First-principles data

* α-Al2O3, N_O-Zr_Al complex, defect charge -1, C1 point symmetry: PBEsol at r²SCAN's lattice mean distance from N to 2 Al neighbours (for the defect's N) 1.836 Å